Simulation summary

According to DFT (PBEsol), the (110) surface of Co2FeAl (P4/mmm) (8.1 Å film) has a vacuum work function of 4.65 eV. According to DFT (r2SCAN), the (110) facet of orthorhombic LaBi2 (Cmce) (4.6 Å slab) (remark: doubtful) has a density of electronic states g(E) within roughly 0.2 eV on either side of the Fermi level of 0.191 states/eV per atom. At the DFT-LDA level, the (001) facet of tetragonal Na4OBr2 (I4/mmm) (21.8 Å slab) shows a surface energy of 0.22 J m⁻². At the PET-OMat-S (machine-learned potential) level, cubic ordered Mg0.25Zn0.75Se (Pm-3m) shows a θ_D^el of 314.1 K. According to DFT (PBE), a neutral B interstitial in Fe (I4/mmm) (32-atom cell) has a density of electronic states g(E) within roughly 0.4 eV on either side of the Fermi level of 1.232 states/eV per atom, a spin polarisation of the electronic states near the Fermi level of 2.23 %, a total magnetic moment per cell of 2.346 Bohr magnetons and a maximum atom-resolved spin moment of 1.824 Bohr magnetons. At the DFT (PBEsol) level, the (001) surface of CsReN2F2 (C2/c) (9.2 Å film) shows a CBM depth below vacuum of 3.62 eV. According to DFT (PBEsol), trigonal Sn5SiC6 (P31m) has a mean high-frequency relative permittivity of 9.310. At the LAK level, the (111) facet of cubic sodium monosulfide (7.5 Å slab) (remark: doubtful: it includes the strain energy of another functional's geometry) shows a surface energy of 0.33 J m⁻². At the PET-MAD-S 1.6 (machine-learned potential) level, orthorhombic Sn3Ge2C3 (Cmm2) (remark: doubtful: the cell and its end members may not have kept one structure) shows an energy of mixing ΔE_mix (reference states: Sn3C5 and Sn3Ge5, both in space group P-43m) of 62.99 meV/atom. At the DFT (PBEsol) level, the (100) facet of tetragonal LaFeSi (P4/nmm) (6.1 Å slab) shows a surface energy of 1.47 J m⁻². At the AM05 level, a neutral O vacancy (next to 1 Ti and 2 V) in TiVO4 (Cmmm) (24-atom cell) shows a density of electronic states g(E) within roughly 0.4 eV on either side of the Fermi level of 0.443 states/eV per atom, a spin polarisation of the electronic states near the Fermi level of 72.66 %, a total magnetic moment per cell of 5.969 Bohr magnetons and a maximum atom-resolved spin moment of 1.301 Bohr magnetons. According to DFT-LDA, orthorhombic Hf3CoRu2B3 (Amm2) has a heat of formation of -0.81 eV/atom.